- δ-MoN (space group P6<sub>3</sub>mc), C substitutional on N (site 2 of 2), 1 in every 16 substituted: DFT-PBEsol DOS near E<sub>F</sub> (about ±0.4 eV) 0.429 states/eV per atom